First-principles data

At the optB88-vdW level, cubic NiFeV6 (No. 200) shows a formation energy per atom of -0.19 eV atom⁻¹.
According to SCAN, rhombohedral Ga4In3P2As5 (No. 160) (remark: doubtful: it includes the strain energy of another functional's geometry) has a formation energy per atom of -0.33 eV atom⁻¹.
At the PBEsol level, tetragonal CoIrSi2 (No. 123) shows a formation energy per atom of -0.46 eV atom⁻¹.
According to PBE+rVV10L, monoclinic W3Ta2CN4 (No. 8) (remark: doubtful: it includes the strain energy of another functional's geometry) has a formation energy per atom of -0.65 eV atom⁻¹.
At the r2SCAN+rVV10 level, cubic TiHfSi (No. 216) (remark: doubtful: it includes the strain energy of another functional's geometry) shows a formation energy per atom of 0.61 eV atom⁻¹.
At the r2SCAN level, orthorhombic Ta2HfSi6 (No. 21) shows a formation energy per atom of -0.46 eV atom⁻¹.
According to LDA, wurtzite MgSe (P63mc) has a formation energy per atom of -1.28 eV atom⁻¹. As measured, MgSe (rocksalt, Fm-3m) has a formation enthalpy of -272.3 kJ/mol (298 K).
According to PBE, ilmenite TiFeO3 (R-3) has a formation energy per atom of -2.22 eV atom⁻¹. In experiments on it, the formation enthalpy is -288.5 kcal/mol (ilmenite).
According to PET-MAD-S 1.6 (machine-learned potential), monoclinic AlGa2As2Sb (No. 8) has a formation energy per atom of -0.40 eV atom⁻¹.
At the PBEsol level, orthorhombic SnZrPb2O6 (No. 25) (remark: doubtful: it includes the strain energy of another functional's geometry) shows a formation energy per atom of -2.10 eV atom⁻¹.
At the PBEsol level, orthorhombic GaIn2SbAs2 (No. 44) shows a formation energy per atom of -0.15 eV atom⁻¹.
According to PET-OMat-S (machine-learned potential), hexagonal GeZnSSe (No. 187) (remark: doubtful: it includes the strain energy of another functional's geometry) has a formation energy per atom of -0.23 eV atom⁻¹.